DFT results

| formula | space group | functional | electron effective mass [m_e] |
|---|---|---|---|
| Tl₃Ca₂TaS₆ | No. 12 | r2SCAN+rVV10 | 0.99 |
| C₁₂H₁₆OSi | No. 4 | r2SCAN+rVV10 | 7.30 |